Computed values

formula, space group, case, theory, theoretical smallest direct gap [eV]
Zr2GeSiO8, I-4, -, HSE06@PBE, 6.359
Ge₅Si₉, R3m, +0.75% uniaxial strain along [0001], DFT-PBE, 0.828